First-principles data

formula & space group & method & volume [Å³ per atom] \\
\hline
YBS$_{3}$ & C2/m & PET-OMAD-S (machine-learned potential) & 18 \\